pristine (010) facet of β-phase Ga<sub>2</sub>O<sub>3</sub>, O atom (bonded to C; O-C 1.13 Å) of intact adsorbed Mo(CO)6, adsorbed at an areal density of 0.73/nm² by r2SCAN+rVV10 (remark: the surface is metastable, as it has a lower form) → height above the topmost non-hydrogen atom of the adsorbate-free surface 4.6 Å